DFT results

## clean (10-10) surface of ruthenium, etch step HCl(g) → Cl (on 2 Ru) + H (on 3 Ru) (HCl breaking its H-Cl bond), simulation cell with a 0.92 nm² cross-section parallel to the surface
RPBE//r2SCAN+rVV10 results
remark: not checked against measurements; its electronic state is in doubt; r2SCAN+rVV10's magnetism here may be an artefact
reaction energy (from the separated reactants to the product): -1.59 eV

## the reaction CH3CH2I* → C2H5* + I* on Mo(110)
RPBE//rev-vdW-DF2 results
remark: not checked against measurements
reaction energy (each species adsorbed separately): -1.69 eV